Calculated properties

crystal, system, functional, remark, "core-level O 1s binding energy (from the vacuum level of the adsorbate-free surface, calibrated to one measured line) [eV]", core-level O 1s binding-energy shift (relative to the substrate's own line) [eV]
bare (10-10) facet of hexagonal wurtzite ZnO, "surface O atom (bonded to H and 3 Zn; level with the adsorbate-free surface's top heavy atom) beside reacted HCl (split into Cl (on Zn) and H (on O)), coverage 0.75 × 10¹⁴ cm⁻²", PBEsol ΔSCF on r2SCAN+rVV10 geometries, "its lab check passed, but had no case like this; other products may be lower", 537.56, 1.94